Formula & Space group & System & Theory & Remark & Result \\
\hline
amorphous In-Ga-Zn oxide (In:Ga:Zn = 5:1:3) & - & Ga atom (bonded to 4 O; 3.77 Å from the defect) at an O vacancy (charge +2; the missing O was bonded to 2 In, 1 Ga and 1 Zn; nearest metals In at 2.3 Å, In at 2.3 Å, Zn at 2.5 Å, Ga at 2.9 Å and In at 3.3 Å) & LAK on r2SCAN geometries & such values missed their lab check; a learned potential made the glass; the structure isn't a minimum in HSE06; includes a lasting rearrangement of the glass; the sign means little, as η is near 1 & ⁷¹Ga quadrupole coupling C_Q (eQV_zz/h) 17.9 MHz \\
gaseous NiMe & - & name: methylnickel & ωB97X-D3(BJ) & - & Hirshfeld charge on Ni 0.18 e; q_Hirshfeld(CH₃) -0.18 e; Hirshfeld spin on Ni 1.01; Hirshfeld spin population ρ_s(CH₃) -0.01 \\
SiH₃N(CH₃)₂ + Al(CH₃)₂Cl → SiH₂ClN(CH₃)₂ + AlH(CH₃)₂ (gas-phase ligand exchange) & - & - & ωB97X-D3(BJ) & - & 298 K reaction entropy at 1 bar -6.1 J/(mol K); ΔZPE_rxn -2.2 kJ mol⁻¹ \\
Langmuir–Hinshelwood step IrH* + H* → Ir* + H₂* on the Al/Ir-terminated (110) face of IrAl & - & - & r2SCAN+rVV10//rev-vdW-DF2 & this method puts whole depositions too far uphill & ΔE of reaction with adsorbates at infinite separation 1.31 eV \\
isolated neutral Si–Zn atom pair & - & lowest electronic state found, head-on collision, by centre-of-mass energy & scalar-relativistic CCSD(T) & not checked against measurements & minimum internuclear distance at a collision energy of 1 eV 1.841 Å; minimum internuclear distance at a collision energy of 3 eV 1.687 Å; minimum internuclear distance at a collision energy of 10 eV 1.440 Å; minimum internuclear distance at a collision energy of 30 eV 1.171 Å; minimum internuclear distance at a collision energy of 100 eV 0.895 Å; minimum internuclear distance at a collision energy of 300 eV 0.687 Å \\
gas-phase ligand exchange Nb((CH3)3CN)(N(CH3)2)3 + AlH3 → NbH((CH3)3CN)(N(CH3)2)2 + AlH2(N(CH3)2) & - & - & PBE0-D3(BJ)//ωB97X-D3(BJ) & not checked against measurements & Δ_rH(298 K) -9.7 kJ mol⁻¹ \\
oxygen vacancy (V_O) in amorphous indium gallium oxide with In:Ga = 1:5 & - & 180-atom sample no. 6, Fermi level at the conduction band minimum, against ½O2 & HISS & a learned potential made the glass; not checked against measurements; corrected for the glass's own relaxation & formation plus migration energy for long-range diffusion, from the lowest-energy site, charge state +2 5.64 eV \\
amorphous 1:3:6 indium-gallium-zinc oxide & - & H atom (of a hydroxyl; nearest O at 0.964 and 2.43 Å; its O has Zn at 1.98 Å (which has 5 O), Ga at 2.02 Å (5 O)) at interstitial H (charge -1; as a hydroxyl; nearest metals Zn at 2.5 Å, Ga at 2.5 Å, In at 2.6 Å, Zn at 2.6 Å and Zn at 2.9 Å) & DFT-r2SCAN & such values missed their lab check, which had only other elements; a learned potential made the glass; metals trap two of the electrons, and in HSE06 such forms are almost never as stable as charge +1; includes a lasting rearrangement of the glass & ²H C_Q 0.302 MHz; EFG asymmetry parameter η 0.07 \\
the reaction Mo((CH3)3CN)2(N(CH3)2)* → Mo((CH3)3CN)2* + N(CH3)2* on Mo(110) & - & - & RPBE//rev-vdW-DF2 & this method puts whole depositions too far uphill; a ligand is bound by another atom than usual & ΔE of reaction with adsorbates at infinite separation -0.91 eV \\
a 5-layer stack of BN in Ab Ca Ac Ca Ab stacking & - & sites lettered from the bottom, anions in capitals & rev-vdW-DF2 with spin-orbit coupling & not checked against measurements & valence band maximum with respect to the top-side vacuum level, at 0.93 of the Γ→K distance -5.908 eV; VBM weight on layer 1 from the bottom 2 %; VBM weight on layer 2 from the bottom 26 %; VBM weight on layer 3 from the bottom 44 %; VBM weight on layer 4 from the bottom 26 %; VBM weight on layer 5 from the bottom 2 % \\
gaseous Al(NCO)3 & - & name: tris(isocyanato)aluminium & ωB97M-V without VV10//ωB97X-D3(BJ) & not checked against measurements & static isotropic electronic polarizability α_iso 12.6 Å³ \\
reaction TaBr5(g) + 7 SiH2Cl2(g) → TaSi2(s) + 5/2 SiHCl3(g) + 5/2 SiH2Br2(g) + 13/2 HCl(g) & - & - & ωB97M-V with measured sublimation enthalpies and rev-vdW-DF2's formation energy of the solid & this method missed its lab check & enthalpy change of the reaction at 298 K 2.66 eV \\
HfO₂/Si(001) stack & - & Si dangling bond (backed by two Si and one O) (charge +1; 1.1 Å into the Si from the interface; nearest its centre are Si at 0.0 Å, O at 1.6 Å and Si at 2.3 Å) in a stack & PBEsol on HSE06 geometries & atoms' shifts narrowly missed their lab check; one small model of the interface & initial-state contribution to the defect-induced Si 2p binding-energy shift of an atom 3.3 Å from the defect's center 0.40 eV; defect-induced initial-state Si 2p binding-energy shift averaged over 2 atoms 3.7 Å from the defect center 0.26 eV; initial-state contribution to the defect-induced Si 2p binding-energy shift of an atom 3.8 Å from the defect's center 0.25 eV; initial-state contribution to the defect-induced O 1s binding-energy shift of an atom 3.9 Å from the defect's center 0.16 eV; defect-induced initial-state Si 2p binding-energy shift averaged over 2 atoms 4.0 Å from the defect center 0.21 eV; change in Si 2p binding energy on introducing the defect (initial-state model, single atom, lower in value of 2 kinds of site 4.1 Å from the defect centre) 0.00 eV \\
monoclinic hafnium oxide & P2₁/c, monoclinic & Al substituting for Hf, net spin 1 μB at charge 0 and 0 μB at charge -1 & DFT-r2SCAN & the same atoms are lower as another defect; such barriers missed their lab check, and real ones can be far lower & classical barrier to electron trapping by the defect in charge state 0, from configuration-coordinate curves 2.44 eV \\
dissociative electron ionisation of isolated CF₃CH₂CHF₂ (products: CF₃CH₂, CHF₂⁺, 2 e⁻) & - & parent molecule: 1,1,1,3,3-pentafluoropropane & B2GP-PLYP-D3(BJ)//ωB97X-D3(BJ) & this method's mean absolute error is over its lab check's limit & thermodynamic threshold (T = 0 K) 12.64 eV \\
gaseous GeH(OMe) & - & name: hydrido(methoxo)germanium & ωB97M-V//ωB97X-D3(BJ) & not checked against measurements & vertical ionisation energy (VIE) 9.34 eV; adiabatic ionization energy (AIE) 8.77 eV; EA_v 0.35 eV; adiabatic electron affinity 0.57 eV; vertical detachment energy of the anion 0.71 eV \\
HfVP & Pnma, orthorhombic & r2SCAN structure, axes b < a < c & r2SCAN+SOC & - & Fermi velocity averaged over the Fermi surface 3.33 ×10⁵ m/s \\
the reaction Al(N(CH3)2)3* → Al(N(CH3)2)2* + N(CH3)2* on Al-terminated Al3Ta(110) & - & - & optB88-vdW//rev-vdW-DF2 & this method puts whole depositions too far uphill & ΔE of reaction with adsorbates at infinite separation -0.01 eV \\
amorphous Al₂O₃ with 7.2 OH/nm² & - & reaction benzaldehyde → benzaldehyde* (bound by its C and its O), 1.11 nm² cell, gas at 10 Pa & transition-state theory on r2SCAN+rVV10 & this method missed its lab check on sticking probabilities; one patch of a glass that a learned potential made; the slab has a lower form; with estimated vibrations & log10 of the attempt frequency for reaction from the adsorbed state in s⁻¹ at 250 °C 11.3; common logarithm of the forward reaction rate coefficient (per second, from the adsorbed state) at 250 °C 1.7 \\
monoclinic zirconia & P2₁/c, monoclinic & Hf substituting for Zr & DFT-r2SCAN & - & hafnium Bader net charge at a total defect charge of 0 2.73 e \\
the gas-phase dissociative electron attachment e⁻ + TiCl2(OEt) → TiCl(OEt) + Cl⁻ & - & - & ωB97M-V//ωB97X-D3(BJ) & not checked against measurements & thermodynamic threshold (T = 0 K) 1.11 eV \\
α-cristobalite SiO2(101) with 4.9 single silanols per nm² & - & intact adsorbed MeCHO, coverage 0.61 per nm² & r2SCAN on r2SCAN+rVV10 geometries & at best metastable, as a reacted form is lower & vacuum-level shift upon adsorption (vs. the adsorbate-free surface) -0.45 eV \\
germanium & Fd3̄m, cubic & substitutional Ga on the Ge site at the Lomer dislocation core, Burgers vector 1/2⟨110⟩, line along ⟨110⟩, glide plane (001), core structure: 5/7 ring, one defect per 16.1 Å of line & DFT-r2SCAN & the crystal between the cell's cores is strongly sheared & nearest-neighbour distance of Ga in the bulk, charge state -1 2.43 Å; Lowdin charge of Ga, bulk defect in charge state -1 -0.12 e \\
(110) face of rutile TiO₂ without adsorbates & - & ligand transfer O* + NbF5 → O-NbF4* + F*, which hands F to a top Ti atom (originally bonded to 5 O), 1.15 nm² cell & HSE06-D3(BJ)//r2SCAN+rVV10 & not checked against measurements; a higher saddle may lie on the way; sensitive to the slab's thickness & activation energy E_a, referenced to the adsorbed state 0.01 eV; transition-state energy vs. reactants at infinite separation -1.96 eV; E_b,rev 0.13 eV; effective barrier, defined as the largest rise from any state to a later state 0.01 eV \\